With r2SCAN+rVV10, we obtain for a surface Ni atom (bonded to 6 Al and 4 Ni, and to C of the adsorbate; 0.1 Å below the adsorbate-free surface's top heavy atom) beside intact adsorbed COS on pristine NiAl (110) facet (coverage = 1.08/nm2) (remark: at best metastable, as a reacted form is lower) a smallest bond length d(Ni–Al) of 2.41 Å, a maximum Ni–Al bond length of 2.63 Å, a d_min(Ni–Ni) of 2.78 Å, a max. Ni-Ni bond distance of 2.90 Å and a surface–adsorbate Ni–C bond length of 1.89 Å.